Computed values

Crystal	Symmetry	Theory	Volume [Å³ per atom]
tetragonal ordered Sn0.75Ge0.25Te	P4/mmm, no. 123	SG4	29.3
ScGa2AlN4	Ama2	HSE06	11.9
monoclinic Ga1 Si2 Ti2	C2/m, no. 12	PET-MAD-S 1.6 (machine-learned potential)	15.2
Hf4C2AsTe	P-6m2	r2SCAN	16.6
Zr2Te5S	Pm	rev-vdW-DF2	28.1
orthorhombic Lu1 Sn2	Cmcm, no. 63	PBEsol	24.2
monoclinic Hf3 S2 Se6 Ta1	P2/m, no. 10	r2SCAN+D3(BJ)	23.6
Ta8VMo	Cm	PBEsol	17.0